Simulation summary

rev-vdW-DF2 gives the Si2H6* → SiH3SiH2* + H* step on IrSi(011) with Si termination, axes b < a < c, and 5.1 F per nm² preadsorbed (1.57 nm² cell) (remark: this method missed its lab check on clean surfaces' barriers; a bond is so stretched that an adsorbate may be little more than its pieces) a reverse barrier referenced to the products adsorbed separately of 1.92 eV.